{"compound": "Sn3Pd", "space_group": "Cmce, No. 64", "system": "r²SCAN geometry, b < c < a setting", "method": "HSE06 + Boltzmann transport with a constant mean free path", "remark": "the same calculation in r2SCAN missed its lab check", "ordinary weak-field Hall coefficient at 295 K (negative if electron-like) (field along a) [×10⁻¹⁰ m³/C]": -5.34, "ordinary weak-field Hall coefficient at 295 K (negative if electron-like) (field along b) [×10⁻¹⁰ m³/C]": 2.70, "ordinary weak-field Hall coefficient at 295 K (negative if electron-like) (field along c) [×10⁻¹⁰ m³/C]": -2.24, "ordinary weak-field Hall coefficient at 295 K (negative if electron-like) (averaged over directions) [×10⁻¹⁰ m³/C]": -1.63}
{"compound": "half-Heusler PtMgSb", "system": "after r2SCAN structural relaxation", "method": "PBEsol + Boltzmann transport with a constant mean free path", "remark": "not checked against measurements", "transverse orbital magnetoresistance Δρ/ρ (averaged over three axes, with field times mean free path at 100 T nm) [%]": 1.0, "transverse orbital magnetoresistance Δρ/ρ (averaged over three axes, with field times mean free path at 1000 T nm) [%]": 22, "longitudinal orbital magnetoresistance Δρ/ρ (averaged over three axes, with field times mean free path at 100 T nm) [%]": 1.4, "longitudinal orbital magnetoresistance Δρ/ρ (averaged over three axes, with field times mean free path at 1000 T nm) [%]": 21}
{"compound": "amorphous InGaZnO4", "system": "H atom (of a hydroxyl; nearest O at 0.975 and 1.92 Å; its O has Ga at 1.92 Å (which has 4 O), Zn at 2.16 Å (5 O)) at interstitial H (charge +1; as a hydroxyl; nearest metals Ga at 2.3 Å, Zn at 2.4 Å, Zn at 2.6 Å, In at 2.8 Å and In at 2.8 Å)", "method": "HSE06 on r2SCAN geometries", "remark": "such values missed their lab check, which had only other elements; a learned potential made the glass; includes a lasting rearrangement of the glass", "quadrupole coupling C_Q of ²H [MHz]": 0.268, "field-gradient asymmetry η": 0.01}
{"compound": "bare (0001) face of ruthenium", "system": "reaction Hf(OtBu)4 → Hf(OtBu)3* + OtBu* (Hf(OtBu)4 = tetrakis(tert-butoxo)hafnium) at a full inhibitor layer of acetylacetone (enol) (bound by Hacac → C5H7O2* + ½ H2; 2.5 per nm²), less one molecule per cell,, 1.57 nm² surface unit cell", "method": "r2SCAN+rVV10", "remark": "not checked against measurements", "reaction energy (from the separated reactants to the adsorbed products) [eV]": -0.71}